Simulation summary

beta-silicon nitride, germanium incorporated on the silicon sublattice next to hydrogen at an interstitial site, charge 0, spin 1/2, about Cs symmetry, nucleus: N with 2 Si at 1.72 to 1.73 Å and 1 Ge at 1.88 Å, 1.88 Å from the atom with the most spin, mean of 2 alike; HSE06 (remark: this charge is never the stable one); ¹⁴N principal hyperfine coupling constant (smallest in magnitude): 6.26 MHz; principal component of A(¹⁴N) with the second-largest magnitude: 6.41 MHz; ¹⁴N hyperfine A-tensor eigenvalue with the largest absolute value: 18.9 MHz; core spin-polarisation contribution to the ¹⁴N Fermi contact term: -3.82 MHz